DFT results

* monoclinic zirconia (space group P2$_1$/c), Sb$_{\mathrm{Zr}}$ defect, charge 0, spin 1/2, about C1 symmetry, nucleus: Zr with 7 O at 2.05 to 2.28 Å, 3.89 Å from the atom with the most spin: DD-PBE0 on HSE06 geometries (remark: this charge is never the stable one; the isotropic part is numerically unsure by about 3 MHz; the isotropic part lacks core polarization) isotropic ⁹¹Zr hyperfine coupling a -5.96 MHz
* HfZrO4 (space group Pc), interstitial N, polar orthorhombic phase, Hf and Zr in alternate (001) planes, charge 0, spin 1/2, about C1 symmetry, nucleus: Zr with 7 O at 2.03 to 2.27 Å, 4.58 Å from the atom with the most spin: DD-PBE0 on HSE06 geometries (remark: the isotropic part is numerically unsure by about 3 MHz; the isotropic part lacks core polarization) isotropic ⁹¹Zr hyperfine coupling a -5.66 MHz